formula, case, theory, remark, result
polar orthorhombic (Pca21) Hf0.5Zr0.5O2 with La on 6.25% of the cation sites and Ta on 6.25% of the cation sites, "stress-free, one quasi-random Hf14Zr14La2Ta2O64 cell, uniform polarization reversal with the polar and spacer layers swapping roles", PBEsol, not checked against measurements, "E_reversed − E_initial (dopants fixed in place) -3.9 meV per formula unit; ½ΔP on switching, c-axis component 52.4 μC cm⁻²"
ferroelectric Pca21-phase HfO2 with uncompensated V_O (3.12% of O sites), "stress-free, Hf32O62 cell, uniform polarization reversal with the polar and spacer layers swapping roles", PBEsol, not checked against measurements, "E_reversed − E_initial (dopants fixed in place) 13.2 meV per formula unit; ½ΔP on switching, c-axis component 55.3 μC cm⁻²"
polar o-HfO2 with 3.12% of the cations replaced by Ca and 1.56% of the O sites left vacant as compensation, "(111) film at +3% biaxial strain, one quasi-random Hf31CaO63 cell, uniform polarization reversal with the polar and spacer layers swapping roles", r2SCAN+rVV10, not checked against measurements, "E_reversed − E_initial (dopants fixed in place) 7.5 meV per formula unit; ½ΔP on switching, c-axis component 41.6 μC cm⁻²; out-of-plane Ps 23.4 μC cm⁻²"
polar o-ZrO2 with 6.25% of the cations replaced by Sc and 1.56% of the O sites left vacant as compensation, "(111) film at -2% biaxial strain, one quasi-random Zr30Sc2O63 cell, uniform polarization reversal through the tetragonal structure", LDA, not checked against measurements, "E_reversed − E_initial (dopants fixed in place) 0.2 meV per formula unit; ½ΔP on switching, c-axis component 54.4 μC cm⁻²"
polar orthorhombic (Pca21) Hf0.5Zr0.5O2 with Ce on 3.12% of the cation sites, "stress-free, one quasi-random Zr16Hf15CeO64 cell, uniform polarization reversal with the polar and spacer layers swapping roles", r2SCAN, not checked against measurements, "E_reversed − E_initial (dopants fixed in place) -0.5 meV per formula unit; ½ΔP on switching, c-axis component 50.7 μC cm⁻²"
polar orthorhombic (Pca21) ZrO2 with In on 12.5% of the cation sites and Ta on 12.5% of the cation sites, "stress-free, one quasi-random Zr24In4Ta4O64 cell, uniform polarization reversal with the polar and spacer layers swapping roles", PBEsol, not checked against measurements, "E_reversed − E_initial (dopants fixed in place) 0.1 meV per formula unit; ½ΔP on switching, c-axis component 53.5 μC cm⁻²"
polar orthorhombic (Pca21) HfO2 with Y on 3.12% of the cation sites and F on 1.56% of the anion sites, "stress-free, one quasi-random Hf31YO63F cell, uniform polarization reversal with the polar and spacer layers swapping roles", r2SCAN+rVV10, not checked against measurements, "E_reversed − E_initial (dopants fixed in place) 16.0 meV per formula unit; ½ΔP on switching, c-axis component 52.6 μC cm⁻²"
polar orthorhombic HfO2 (space group Pca2_1) with 3.12% of the cations replaced by Ta and 1.56% of the anions replaced by N, "stress-free, one quasi-random Hf31TaO63N cell, uniform polarization reversal with the polar and spacer layers swapping roles", LDA, not checked against measurements, "E_reversed − E_initial (dopants fixed in place) 5.5 meV per formula unit; ½ΔP on switching, c-axis component 57.4 μC cm⁻²"
polar orthorhombic (Pca21) ZrO2 with Y on 12.5% of the cation sites and Ta on 12.5% of the cation sites, "stress-free, one quasi-random Zr24Y4Ta4O64 cell, uniform polarization reversal with the polar and spacer layers swapping roles", r2SCAN+rVV10, not checked against measurements, "E_reversed − E_initial (dopants fixed in place) -6.6 meV per formula unit; ½ΔP on switching, c-axis component 52.2 μC cm⁻²"
polar orthorhombic (Pca21) Hf0.5Zr0.5O2 with Ce on 9.38% of the cation sites, "stress-free, one quasi-random Zr15Hf14Ce3O64 cell, uniform polarization reversal with the polar and spacer layers swapping roles", r2SCAN, not checked against measurements, "E_reversed − E_initial (dopants fixed in place) 0.0 meV per formula unit; ½ΔP on switching, c-axis component 47.6 μC cm⁻²"
polar o-ZrO2 with 18.8% of the cations replaced by Ti, "stress-free, one quasi-random Zr26Ti6O64 cell, uniform polarization reversal with the polar and spacer layers swapping roles", r2SCAN+rVV10, not checked against measurements, "E_reversed − E_initial (dopants fixed in place) -10.7 meV per formula unit; ½ΔP on switching, c-axis component 44.8 μC cm⁻²"
silicon-doped Pca2_1 ZrO2 (6.25% of cation sites) with the dopants filling neighbouring cation planes perpendicular to the polar c axis successively, "stress-free, Zr30Si2O64 cell, uniform polarization reversal with the polar and spacer layers swapping roles", PBEsol, not checked against measurements, "E_reversed − E_initial (dopants fixed in place) -27.9 meV per formula unit; ½ΔP on switching, c-axis component 42.4 μC cm⁻²"
polar orthorhombic ZrO2 (space group Pca2_1) with 3.12% of the cations replaced by Al and 1.56% of the anions replaced by F, "stress-free, one quasi-random Zr31AlO63F cell, uniform polarization reversal with the polar and spacer layers swapping roles", LDA, not checked against measurements, "E_reversed − E_initial (dopants fixed in place) 15.9 meV per formula unit; ½ΔP on switching, c-axis component 52.6 μC cm⁻²"
polar o-ZrO2 with 6.25% of the cations replaced by Ti, "(111) film at +3% biaxial strain, one quasi-random Zr30Ti2O64 cell, uniform polarization reversal with the polar and spacer layers swapping roles", LDA, not checked against measurements; the polar phase is strongly distorted, "E_reversed − E_initial (dopants fixed in place) 0.0 meV per formula unit; ½ΔP on switching, c-axis component 41.7 μC cm⁻²"
wurtzite-structure AlN with 41.7% of its cation sites occupied by Sc, "(0001) film at +3% biaxial strain, one quasi-random Al28Sc20N48 cell, uniform polarization reversal through the layered hexagonal structure", PBEsol, not checked against measurements, E_reversed − E_initial (dopants fixed in place) -0.7 meV per formula unit
polar orthorhombic (Pca21) ZrO2 with In on 6.25% of the cation sites and Nb on 6.25% of the cation sites, "stress-free, one quasi-random Zr28In2Nb2O64 cell, uniform polarization reversal with the polar and spacer layers swapping roles", r2SCAN, not checked against measurements, "E_reversed − E_initial (dopants fixed in place) 1.6 meV per formula unit; ½ΔP on switching, c-axis component 51.3 μC cm⁻²"
"polar orthorhombic (Pca21) Hf0.5Zr0.5O2 with Y on 6.25% of the cation sites, Ga on 6.25% of the cation sites and compensating vacancies on 3.12% of the O sites", "stress-free, one quasi-random Hf14Zr14Y2Ga2O62 cell, uniform polarization reversal with the polar and spacer layers swapping roles", r2SCAN, not checked against measurements, "E_reversed − E_initial (dopants fixed in place) 39.5 meV per formula unit; ½ΔP on switching, c-axis component 36.9 μC cm⁻²"
ferroelectric Pca21-phase Hf0.25Zr0.75O2 with uncompensated V_O (6.25% of O sites), "stress-free, one quasi-random Zr24Hf8O60 cell, uniform polarization reversal through the tetragonal structure", PBEsol, not checked against measurements; an electronic state is unsure, "E_reversed − E_initial (dopants fixed in place) 10.8 meV per formula unit; ½ΔP on switching, c-axis component 57.7 μC cm⁻²"
polar orthorhombic (Pca21) HfO2 with Ce on 6.25% of the cation sites, "(111) film at +1% biaxial strain, one quasi-random Hf30Ce2O64 cell, uniform polarization reversal with the polar and spacer layers swapping roles", LDA, not checked against measurements, "E_reversed − E_initial (dopants fixed in place) 0.0 meV per formula unit; ½ΔP on switching, c-axis component 52.0 μC cm⁻²"
gadolinium- and silicon-doped Pca2_1 HfO2 with the two dopants on 6.25% and 3.12% of the cation sites respectively and 1.56% of the O sites vacant for charge compensation, "stress-free, one quasi-random Hf29Gd2SiO63 cell, uniform polarization reversal with the polar and spacer layers swapping roles", LDA, not checked against measurements; includes an atom's hop to another site, "E_reversed − E_initial (dopants fixed in place) 21.7 meV per formula unit; ½ΔP on switching, c-axis component 47.1 μC cm⁻²"
polar o-Hf0.5Zr0.5O2 with 6.25% of the cations replaced by Sc and 1.56% of the O sites left vacant as compensation, "(001) film at +2% biaxial strain, one quasi-random Hf15Zr15Sc2O63 cell, uniform polarization reversal through the tetragonal structure", r2SCAN, not checked against measurements; the tetragonal structure is distorted, "E_reversed − E_initial (dopants fixed in place) 7.0 meV per formula unit; ½ΔP on switching, c-axis component 40.6 μC cm⁻²"
lanthanum- and silicon-doped Pca2_1 ZrO2 with the two dopants on 6.25% and 3.12% of the cation sites respectively and 1.56% of the O sites vacant for charge compensation, "stress-free, one quasi-random Zr29La2SiO63 cell, uniform polarization reversal through the tetragonal structure", LDA, not checked against measurements, "E_reversed − E_initial (dopants fixed in place) 23.5 meV per formula unit; ½ΔP on switching, c-axis component 41.2 μC cm⁻²"
polar orthorhombic (Pca21) HfO2 with Ni on 3.12% of the cation sites and compensating vacancies on 1.56% of the O sites, "stress-free, one quasi-random Hf31NiO63 cell, uniform polarization reversal with the polar and spacer layers swapping roles", LDA, not checked against measurements, "E_reversed − E_initial (dopants fixed in place) 24.1 meV per formula unit; ½ΔP on switching, c-axis component 53.1 μC cm⁻²"
polar o-Hf0.5Zr0.5O2 with 6.25% of the cations replaced by Sb and 1.56% of the O sites left vacant as compensation, "stress-free, one quasi-random Hf15Zr15Sb2O63 cell, uniform polarization reversal with the polar and spacer layers swapping roles", r2SCAN+rVV10, not checked against measurements, "E_reversed − E_initial (dopants fixed in place) 23.2 meV per formula unit; ½ΔP on switching, c-axis component 46.9 μC cm⁻²"